Calculated properties

melt-quenched amorphous InGaZnO$_4$ (quench rate 270 K/ps), O atom (bonded to 2 In, 1 Ga and 1 Zn; 3.24 Å from the defect) at an O vacancy (charge 0; the missing O was bonded to 2 In and 2 Zn; nearest metals Zn at 1.5 Å, Zn at 1.9 Å, In at 1.9 Å, In at 2.4 Å and Ga at 3.5 Å) / HSE06 on r2SCAN geometries (remark: such values missed their lab check; a learned potential made the glass; the sign means little, as η is near 1) / C_Q(¹⁷O) -1.76 MHz
amorphous gallium zinc oxide with an atomic Ga:Zn ratio of 1:1, O atom (bonded to 4 Zn; 3.46 Å from the defect) at an O vacancy (charge 0; the missing O was bonded to 1 Ga and 3 Zn; nearest metals Zn at 1.5 Å, Ga at 1.7 Å, Zn at 1.8 Å, Zn at 2.5 Å and Ga at 3.3 Å) / LAK on r2SCAN geometries (remark: such values missed their lab check; a learned potential made the glass) / C_Q(¹⁷O) 1.69 MHz
amorphous indium zinc oxide with an atomic In:Zn ratio of 1:3, O atom (bonded to 4 Zn; to 1 In and 3 Zn without the defect; 3.47 Å from the defect) at an O vacancy (charge 0; the missing O was bonded to 2 In and 2 Zn; nearest metals In at 1.7 Å, Zn at 2.3 Å, In at 2.5 Å, Zn at 2.6 Å and Zn at 3.1 Å) / LAK on r2SCAN geometries (remark: such values missed their lab check; a learned potential made the glass; it may ionize in a larger cell; includes a lasting rearrangement of the glass) / C_Q(¹⁷O) -2.04 MHz
amorphous indium gallium zinc oxide with an atomic ratio of In:Ga:Zn = 1:3:2, O atom (bonded to 2 Ga and 1 Zn; 2.63 Å from the defect) at an O vacancy holding one H (charge -1; as H on metal; the missing O was bonded to 1 In, 1 Ga and 2 Zn; nearest metals Ga at 1.5 Å, Zn at 1.9 Å, Zn at 2.6 Å, In at 2.7 Å and Ga at 3.6 Å) / LAK on r2SCAN geometries (remark: such values missed their lab check; a learned potential made the glass; it may ionize in a larger cell; metals trap two of the electrons, and in HSE06 such forms are almost never as stable as charge +1) / C_Q(¹⁷O) 4.65 MHz
amorphous In-Ga-Zn oxide (In:Ga:Zn = 2:1:2), O atom (bonded to 4 In; 3.58 Å from the defect) at an O vacancy holding one H (charge -1; as H on metal; the missing O was bonded to 3 In; nearest metals In at 2.1 Å, In at 2.1 Å, In at 2.2 Å, Ga at 3.3 Å and In at 3.3 Å) / LAK on r2SCAN geometries (remark: such values missed their lab check; a learned potential made the glass; metals trap two of the electrons, and in HSE06 such forms are almost never as stable as charge +1) / C_Q(¹⁷O) -2.62 MHz
amorphous indium gallium zinc oxide with an atomic ratio of In:Ga:Zn = 5:1:3, O atom (bonded to 2 In and 2 Zn; 2.86 Å from the defect) at interstitial H (charge -1; as H on metal; nearest metals In at 2.0 Å, In at 2.0 Å, Zn at 2.4 Å, Zn at 2.8 Å and In at 3.6 Å) / DFT (r2SCAN) (remark: such values missed their lab check; a learned potential made the glass; usually not the lowest form at this charge) / C_Q(¹⁷O) 1.90 MHz / η$_Q$ 0.16
amorphous indium gallium zinc oxide with an atomic ratio of In:Ga:Zn = 2:3:1, O atom (bonded to 1 In and 2 Ga at 1.80 to 2.19 Å), non-defective cell, melt-quench realization 1 / LAK on r2SCAN geometries (remark: such values missed their lab check; a learned potential made the glass) / C_Q(¹⁷O) 4.05 MHz
amorphous indium gallium zinc oxide with an atomic ratio of In:Ga:Zn = 4:1:1, O atom (bonded to 4 In at 2.10 to 2.27 Å), non-defective cell, melt-quench realization 2 / DFT (r2SCAN) (remark: such values missed their lab check; a learned potential made the glass) / C_Q(¹⁷O) 2.48 MHz / η$_Q$ 0.59
amorphous indium gallium zinc oxide with an atomic ratio of In:Ga:Zn = 2:1:1, O atom (bonded to 1 In, 2 Ga and 1 Zn; 2.56 Å from the defect) at an O vacancy holding two H (charge 0; as two H on metals; the missing O was bonded to 2 Ga and 1 Zn; nearest metals Ga at 1.9 Å, Zn at 1.9 Å, Ga at 2.2 Å, Ga at 2.8 Å and In at 3.6 Å) / LAK on r2SCAN geometries (remark: such values missed their lab check; a learned potential made the glass; includes a lasting rearrangement of the glass; the sign means little, as η is near 1) / C_Q(¹⁷O) 2.65 MHz
amorphous In-Zn oxide (In:Zn = 2:1), O atom (bonded to 2 In and 1 Zn; 3.58 Å from the defect) at interstitial H (charge -1; as H on metal; nearest metals In at 1.8 Å, In at 1.9 Å, Zn at 2.9 Å, In at 3.0 Å and Zn at 3.4 Å) / HSE06 on r2SCAN geometries (remark: such values missed their lab check; a learned potential made the glass; usually not the lowest form at this charge) / C_Q(¹⁷O) 5.49 MHz
amorphous indium gallium zinc oxide with an atomic ratio of In:Ga:Zn = 3:1:2, O atom (bonded to 2 In and 1 Zn; 3.06 Å from the defect) at interstitial H (charge -1; as a hydroxyl; nearest metals Ga at 2.5 Å, In at 2.8 Å, Zn at 2.8 Å, Zn at 3.2 Å and Ga at 3.3 Å) / DFT (r2SCAN) (remark: such values missed their lab check; a learned potential made the glass; it may ionize in a larger cell; metals trap two of the electrons, and in HSE06 such forms are almost never as stable as charge +1) / C_Q(¹⁷O) -4.98 MHz / η$_Q$ 0.83
amorphous In-Ga-Zn oxide (In:Ga:Zn = 1:3:6), O atom (bonded to 1 In and 3 Zn at 1.92 to 2.12 Å), defect-free, quenched sample 3 / r2SCAN with semicore states (remark: such values missed their lab check; a learned potential made the glass) / C_Q(¹⁷O) 2.98 MHz
amorphous indium gallium oxide with an atomic In:Ga ratio of 2:1, O atom (bonded to 3 In and 1 Ga; 2.64 Å from the defect) at an O vacancy holding two H (charge +2; as one H on metal and a hydroxyl; the missing O was bonded to 4 In; nearest metals In at 2.1 Å, In at 2.2 Å, In at 2.3 Å, In at 2.6 Å and In at 3.6 Å) / HSE06 on r2SCAN geometries (remark: such values missed their lab check; a learned potential made the glass) / C_Q(¹⁷O) 1.93 MHz
amorphous indium gallium zinc oxide with an atomic ratio of In:Ga:Zn = 1:1:2, O atom (bonded to 1 In, 1 Ga and 1 Zn; 1.62 Å from the defect) at interstitial H (charge -1; as a hydroxyl; nearest metals Zn at 2.3 Å, Zn at 2.3 Å, Ga at 2.5 Å, Ga at 2.8 Å and In at 3.0 Å) / LAK on r2SCAN geometries (remark: such values missed their lab check; a learned potential made the glass; metals trap two of the electrons, and in HSE06 such forms are almost never as stable as charge +1) / C_Q(¹⁷O) 4.34 MHz
amorphous indium zinc oxide with an atomic In:Zn ratio of 1:1, O atom (bonded to 3 In at 2.09 to 2.12 Å), non-defective cell, melt-quench realization 2 / LAK on r2SCAN geometries (remark: such values missed their lab check; a learned potential made the glass) / C_Q(¹⁷O) 3.96 MHz